Crystal & Theory & Remark & Atomic adsorption energy with respect to the isolated atom (negative means binding) [eV] \\
\hline
single Co atom adsorbed on a pseudomorphic Rh bilayer on Ru(0001) & RPBE & the same calculation in r2SCAN+rVV10 missed its lab check on metal adatoms; the added element's arrangement is assumed & -3.410 \\
lone P ad-atom on Ag(100) & r²SCAN+rVV10 & not checked against measurements & -3.615 \\
a single Co adatom on Co(0001) with Ga in a quarter of its top layer & r²SCAN+rVV10 & this method missed its lab check on metal adatoms; the added element's arrangement is assumed & -3.486 \\
a single In adatom on bare AlN(10-10) & rev-vdW-DF2 & the same calculation in r2SCAN+rVV10 missed its lab check on metal adatoms & -1.991 \\
a single Fe adatom on Pd(100) & r²SCAN+rVV10 & this method missed its lab check on metal adatoms; the slab's magnetism may be an artefact & -4.876 \\
single Cu atom adsorbed on a pseudomorphic Ag bilayer on Pt(111) & RPBE & the same calculation in r2SCAN+rVV10 missed its lab check on metal adatoms; the added element's arrangement is assumed & -1.980 \\
single In adatom on a MoTe₂ monolayer & HSE06+D3(BJ)//r²SCAN+rVV10 & the same calculation in r2SCAN+rVV10 missed its lab check on metal adatoms; D3's coefficients switch near this geometry & -1.746 \\
single Hf adatom on a MoSe₂ monolayer & PBEsol & the same calculation in r2SCAN+rVV10 missed its lab check on metal adatoms; the adatom is metastable, as it's lower once it enters or rearranges the surface; functionals disagree on its spin & -2.552 \\
lone Mg adatom on an octahedrally coordinated (1T) HfS₂ monolayer & rev-vdW-DF2 & the same calculation in r2SCAN+rVV10 missed its lab check on metal adatoms & -1.341 \\
Pt on C(111) diamond fully capped with H (one per top C atom), single-adatom limit & HSE06+D3(BJ)//r²SCAN+rVV10 & the same calculation in r2SCAN+rVV10 missed its lab check on metal adatoms; it has partly or wholly broken a bond of the surface & -2.320 \\
a single Sb adatom on Au(100) & r²SCAN+rVV10 & not checked against measurements & -3.818 \\
lone Ni ad-atom on W(211) & RPBE & the same calculation in r2SCAN+rVV10 missed its lab check on metal adatoms & -4.558 \\
lone Cr ad-atom on Ni(100) & RPBE & the same calculation in r2SCAN+rVV10 missed its lab check on metal adatoms & -2.596 \\
lone S adatom on an octahedrally coordinated (1T) ZrS₂ monolayer & PBEsol & not checked against measurements & -2.847 \\
single Al adatom on a WS₂ monolayer & HSE06+D3(BJ)//r²SCAN+rVV10 & the same calculation in r2SCAN+rVV10 missed its lab check on metal adatoms; D3's coefficients switch near this geometry; the program warned about an electronic state & -1.197 \\
isolated Ta adatom on an h-BN monolayer & PBEsol & the same calculation in r2SCAN+rVV10 missed its lab check on metal adatoms; functionals disagree on its spin & -1.122 \\
a single W adatom on Ta(110) with W in a quarter of its top layer & r²SCAN+rVV10 & this method missed its lab check on metal adatoms; the added element's arrangement is assumed & -6.861 \\
lone Hf ad-atom on Al(100) & r²SCAN+rVV10 & this method missed its lab check on metal adatoms & -4.638 \\
single Co adatom on the Cu(111) surface whose outermost layer is one-quarter Sb & RPBE & the same calculation in r2SCAN+rVV10 missed its lab check on metal adatoms; the added element's arrangement is assumed & -2.188 \\
a single Ni adatom on Si(111), with one F on each top Si atom & HSE06+D3(BJ)//r²SCAN+rVV10 & the same calculation in r2SCAN+rVV10 missed its lab check on metal adatoms; it lies within the top layers, so is no ordinary adatom; an idealized termination & -3.167 \\
a single In adatom on TiN(111), with a full layer of F in the places of the next N & r²SCAN+rVV10 & this method missed its lab check on metal adatoms; an idealized termination & -0.910 \\
lone Ni adatom on an octahedrally coordinated (1T) PtSe₂ monolayer & rev-vdW-DF2 & the same calculation in r2SCAN+rVV10 missed its lab check on metal adatoms; the program warned about an electronic state & -2.950 \\
lone Mn adatom on an octahedrally coordinated (1T) SnS₂ monolayer & rev-vdW-DF2 & the same calculation in r2SCAN+rVV10 missed its lab check on metal adatoms; a closer site of lower spin may have been missed & -3.537 \\
a single Bi adatom on Mo(211) & RPBE & the same calculation in r2SCAN+rVV10 missed its lab check on metal adatoms & -4.055 \\